DFT results

According to r²SCAN, CsCu2VSe4 (Ama2, orthorhombic) has a net magnetic moment of 0.00 μB/atom.

At the r²SCAN level, Sc4RuRhPb2 (P4/mmm, tetragonal) shows a formation energy of -0.65 eV/atom.

According to r²SCAN, Hf3TaMo4C8 (P2/m, monoclinic) has a shear modulus of 203 GPa and a Young's modulus of 500 GPa.

At the r²SCAN level, Pt2AuAl (P4/mmm, tetragonal) shows a shear modulus of 55 GPa and a Young's modulus of 152 GPa.

At the r2SCAN+rVV10 level, Mg3ZnO4 (P63/mmc) shows a volume of 11.0 Å³/atom.

At the r²SCAN level, LaMg2P2 (P-3m1) shows a formation energy of -1.15 eV/atom.

According to r²SCAN, Be2GaSi2N5 (C222_1, orthorhombic) has a formation energy of -1.20 eV/atom.

At the an optimally tuned hybrid with spin-orbit coupling level, InTeI (Pmn2_1, orthorhombic) shows a calculated band gap of 2.64 eV.